Computed values

Within r2SCAN+rVV10, PtHf₂Zr₂Se₁₀ (P3m1, No. 156) (+1.5% uniaxial strain along [11-20]) is found to have an energy relative to the unstrained structure of 1.973 meV per atom and a σ_uniaxial (tensile > 0) of 1.737 GPa.
Within r²SCAN, Ag₃CuBa₂O₄ (C2/m, No. 12) (+2.4% biaxial strain in the (001) plane, other dimensions held) is found to have an energy relative to the unstrained structure of 9.573 meV per atom and an average in-plane stress (tensile positive) of 3.608 GPa.
Within MEAM (force field), Fe₂CoMn (P4/mmm, No. 123) (+0.75% uniaxial strain along [001]) is found to have an energy relative to the unstrained structure of 0.234 meV per atom and a σ_uniaxial (tensile > 0) of 0.831 GPa.
Zn₅MgO₆ (C222, No. 21) (-1.6% biaxial strain in the (010) plane) was studied in PET-OMAD-S (machine-learned potential), where its energy relative to the unstrained structure equals 2.036 meV per atom and its average in-plane stress (tensile positive) equals -1.726 GPa.
wolframite-type gallium tantalate (P2/c, No. 13) (-1% biaxial strain in the (010) plane) was studied in GGA-PBEsol, where its energy relative to the unstrained structure equals 2.389 meV per atom and its average in-plane stress (tensile positive) equals -3.624 GPa.
ordered Ca₃Sn₀.₅Si₀.₅O (P4/mmm, No. 123) (+2.4% biaxial strain in the (110) plane) was studied in GGA-PBEsol, where its energy relative to the unstrained structure equals 9.376 meV per atom and its average in-plane stress (tensile positive) equals 2.951 GPa.
ordered Cd₀.₄Hg₀.₄Zn₀.₂Se₀.₆S₀.₄ (Cm, No. 8) (+1% biaxial strain in the (100) plane) was studied in PET-OMat-S (machine-learned potential), where its energy relative to the unstrained structure equals 1.250 meV per atom and its average in-plane stress (tensile positive) equals 0.726 GPa.
Within MACE-MPA-0 (machine-learned potential), Pt₆FeCr (P4/mmm, No. 123) (+1.6% biaxial strain in the (110) plane, other dimensions held) is found to have an energy relative to the unstrained structure of 12.10 meV per atom and an average in-plane stress (tensile positive) of 7.681 GPa.
Within r²SCAN, ordered In₀.₈Ga₀.₂P₀.₆As₀.₄ (Imm2, No. 44) (+2% biaxial strain in the (001) plane) is found to have an energy relative to the unstrained structure of 5.728 meV per atom and an average in-plane stress (tensile positive) of 1.778 GPa.
Within SevenNet-0 (machine-learned potential), CdNa₄As₂ (R3̄m, No. 166) (+2.4% biaxial strain in the (0001) plane, other dimensions held) is found to have an energy relative to the unstrained structure of 3.774 meV per atom and an average in-plane stress (tensile positive) of 0.824 GPa.
C₄H₅NO₄Se (P1̄, No. 2) (+0.8% uniaxial strain along [010]) was studied in HSE06+D3(BJ) (remark: doubtful: a label or description may not fit the structure that was computed), where its energy relative to the unstrained structure equals -0.050 meV per atom and its σ_uniaxial (tensile > 0) equals -0.005 GPa.
Within MACE-MPA-0 (machine-learned potential), Hf3Zr2VN6 (P3m1) (+2% biaxial strain in the (0001) plane, other dimensions held) is found to have an energy relative to the unstrained structure of 16.03 meV per atom and an average in-plane stress (tensile positive) of 10.97 GPa.